cubic STO, Rh-on-Sr substitution by r2SCAN with HSE06 band edges (remark: less sure for a partly filled d or f shell; the host's gap is unsure) => (3+/2+) level relative to the valence band maximum 0.70 eV, (3+/2+) level's depth below the conduction band minimum 2.63 eV, (2+/+) level relative to the valence band maximum 0.97 eV, (2+/+) level's depth below the conduction band minimum 2.36 eV
diamond-cubic Ge (Fd-3m), S on Ge's site next to a vacancy of Ge, net spin 1 μB at charge -1 and 0 μB at charge -2 by DD-r2SCAN (remark: less sure for a partly filled level; depends on the cell's size) => (−/2−) level relative to the valence band maximum 0.44 eV, (−/2−) level's depth below the conduction band minimum 0.26 eV
silicon carbodiimide nitride (Si₂CN₄) (Aea2), Rh-on-C substitution by r2SCAN with HSE06 band edges (remark: less sure for a partly filled d or f shell; a charge may not be stable; an unsure finite-size correction; the carriers may be the host's own; the host's gap may be too narrow) => (3−/4−) level relative to the valence band maximum 5.73 eV, (3−/4−) level's depth below the conduction band minimum 0.04 eV
extra Ag atom in amorphous sp²-bonded BN, mean over cells' lowest sites by HSE06 on r2SCAN geometries (remark: not checked against measurements; the glass is a bond-switching model; the guest binds to a flaw of the glass in some cells; a charge between them is left out, as it didn't stay on the guest) => (+/−) level relative to the valence band maximum 2.35 eV
1T-hafnium disulphide (P-3m1), Ru at an interstitial site by r2SCAN+rVV10 with HSE06 band edges (remark: a lower state may be missing; less sure for a partly filled d or f shell; a charge may not be stable) => (2+/+) level relative to the valence band maximum 1.47 eV, (2+/+) level's depth below the conduction band minimum 0.38 eV, (+/0) level relative to the valence band maximum 1.56 eV, (+/0) level's depth below the conduction band minimum 0.30 eV, (0/−) level relative to the valence band maximum 1.57 eV, (0/−) level's depth below the conduction band minimum 0.28 eV
C on S's site beside C on S's site across the layer in free-standing monolayer 2H-WS2 by HSE06 (remark: such values missed their lab check) => (+/0) level relative to the valence band maximum -0.13 eV, (+/0) level's depth below the conduction band minimum 2.49 eV, absolute (+1/0) transition level (vacuum level = 0) -6.24 eV, (0/−) level relative to the valence band maximum 1.05 eV, (0/−) level's depth below the conduction band minimum 1.31 eV, absolute (0/-1) transition level (vacuum level = 0) -5.06 eV
β-Ga2O3 (C2/m), N on O's site next to S on O's site, in its lowest form at each charge by r2SCAN (remark: its two charges lie on unlike sites or axes; not checked against measurements) => (+/−) level relative to the valence band maximum 2.04 eV, ∂(ε(+1/-1) − E_VBM)/∂P 6 meV/GPa, pressure coefficient of the energy separation from the (+1/-1) level up to the CBM 39 meV/GPa
ferroelectric lithium tantalate, Au-on-Ta substitution by HSE06 (remark: spin-orbit coupling matters here, and is left out; less sure for a partly filled d or f shell; a charge may not be stable; the carriers may be the host's own; the host's gap is unsure) => (4+/3+) level relative to the valence band maximum 0.50 eV, (4+/3+) level's depth below the conduction band minimum 4.93 eV, (3+/2+) level relative to the valence band maximum 0.65 eV, (3+/2+) level's depth below the conduction band minimum 4.78 eV, (2+/+) level relative to the valence band maximum 0.87 eV, (2+/+) level's depth below the conduction band minimum 4.56 eV
wurtzite beryllia, Cd-on-Be substitution by DD-RSH-CAM (remark: the host's gap may be too wide) => (2+/+) level relative to the valence band maximum 0.80 eV, (2+/+) level's depth below the conduction band minimum 10.86 eV, (+/0) level relative to the valence band maximum 1.54 eV, (+/0) level's depth below the conduction band minimum 10.13 eV
Al₇BN₈ (Cm), Pb-on-B substitution, an ordered alloy by HSE06 (remark: spin-orbit coupling matters here, and is left out; a charge may not be stable; the host's gap may be too narrow; this method missed its lab check) => (+/0) level relative to the valence band maximum 2.80 eV, (+/0) level's depth below the conduction band minimum 2.25 eV, (0/−) level relative to the valence band maximum 2.83 eV, (0/−) level's depth below the conduction band minimum 2.22 eV
stibnite Sb2S3 (Pnma), Br on S's site, on the 4c site with 3 Sb neighbours at a mean 2.75 Å by DD-RSH-CAM (remark: this method missed its lab check) => (+/−) level relative to the valence band maximum 1.47 eV, (+/−) level's depth below the conduction band minimum 0.34 eV
aluminum nitride (AlN), Tc-on-Al substitution, net spin 4 μB at charge 0 and 5 μB at charge -1, in a metastable form at charge 0 by HISS (remark: this method missed its lab check) => (0/−) level relative to the valence band maximum 3.87 eV, (0/−) level's depth below the conduction band minimum 2.75 eV